DFT results

formula  system  theory  remark  E_ads before reaction (negative = bound) [eV]
Si(100)-(2×1) surface with every surface dimer terminated by one F per atom  etch step (*Si)2(*SiF)Si• + PF5(g) → (*Si)2(*SiF)SiF + PF4(g) (the dangling bond taking F from PF5), 1.18 nm^2 surface supercell  rev-vdW-DF2//r²SCAN+rVV10  not checked against measurements; the path was followed in a higher electronic state  -0.25